DFT results

| compound | case | theory | remark | perpendicular strain ε⊥ at the centre of the film, measured from bulk with the same in-plane lattice [%] | avg. out-of-plane polar cation–anion offset (bulk) [Å] |
|---|---|---|---|---|---|
| P4mm BaTiO3(001) ferroelectric capacitor with RuO2-terminated SrRuO3(001) top and bottom electrodes in short circuit | BaO-terminated film of 17 cation planes under -2% biaxial strain, cubic perovskite SrRuO3 electrodes coherently strained to the film, sharp interfaces, monodomain | r2SCAN+rVV10 | not checked against measurements | -1.1 | 0.20 |